Simulation summary

rhombohedral Sr4PtO6 (#167) was studied in hybrid DFT (HSE06), where its theoretical least direct gap equals 3.95 eV and its theoretical band gap with spin-orbit coupling equals 3.92 eV.
monoclinic Al2TeS2 (#9) was studied in hybrid DFT (HSE06), where its theoretical least direct gap equals 2.37 eV, its theoretical band gap with spin-orbit coupling equals 2.32 eV, its density equals 3.21 g/cm³ and its energy above competing phases equals 76 meV/atom.